## rock-salt RbBr in Fm-3m
r2SCAN results
ρ: 3.305 g cm⁻³
average nearest-neighbour interatomic distance: 3.463 Å
cell parameter a: 6.927 Å
⟨d⟩ from the Br site to its 6 NNs: 3.463 Å
experimental value: density = 3.36 g/cm³, a = 6.9 Å

## Ta₂Ni in Fm-3m, No. 225, +1.6% uniaxial deformation along [001]
PBEsol results
ρ: 13.64 g cm⁻³
average nearest-neighbour interatomic distance: 2.553 Å
shortest center-to-vertex distance in the Ta coordination polyhedron: 2.553 Å
distance from tantalum to the furthest atom in its first coordination sphere: 2.553 Å
average strain perpendicular to the loading direction: -0.566 %

## rocksalt niobium nitride
PBEsol results
ρ: 8.462 g cm⁻³
average nearest-neighbour interatomic distance: 2.189 Å
cell parameter a: 4.378 Å
⟨d⟩ from the Nb site to its 6 NNs: 2.189 Å
experimental value: density = 8.4 g/cm³ (fcc, 298 K), a = 4.377 Å (B1)

## hcp strontium
PBEsol results
ρ: 2.780 g cm⁻³
average nearest-neighbour interatomic distance: 4.191 Å
cell parameter a: 4.191 Å
c lattice constant: 6.884 Å
⟨d⟩ from the Sr site to its 12 NNs: 4.199 Å
experimental value: density = 2.55 g/cm³ (hcp, 521 K, X-ray), a = 4.32, c = 7.06 Å (β, hcp)